DFT results

Gd2CrNiSi4 (space group Pmmn), (102) surface | r2SCAN | vacuum work function: 3.3 eV
Co3Th(010) (space group Cmcm, no. 63) | r2SCAN | vacuum work function: 2.3 eV
TaRhCu (space group Pnma), (203) surface | r2SCAN | vacuum work function: 4.7 eV
Al2Ga2W2Si(112) (space group C2/m, no. 12) | r2SCAN | vacuum work function: 4.5 eV
chromium(III) selenide (Cr2Se3) (space group P-31c, no. 163), (11-20) face | r2SCAN | vacuum work function: 5.6 eV
NiTaAs(111) (space group Pnma, no. 62), spin polarization neglected | r2SCAN | vacuum work function: 4.4 eV
Rh3CuAl4 (space group P4/mmm), (001) surface | r2SCAN | vacuum work function: 4.8 eV
LiNiMo2N4 (space group Pbcm), (100) surface | PBEsol | vacuum work function: 4.1 eV
Al6ZnPd6Fe4Mg3(001) (space group Pmmm, no. 47) | r2SCAN | vacuum work function: 4.0 eV
Pd2Mg2H(001) (space group Cmce, no. 64) | r2SCAN | vacuum work function: 4.0 eV